{"formula": "Er5Si3", "sg": "P63/mcm", "xc": "r²SCAN+rVV10", "maximum plasma frequency [eV]": 1.95, "maximum-to-median ratio of the three principal plasma frequencies": 1.0}
{"formula": "V9CON7", "sg": "P-6m2", "xc": "r2SCAN meta-GGA", "shear elastic modulus [GPa]": 265, "E [GPa]": 633}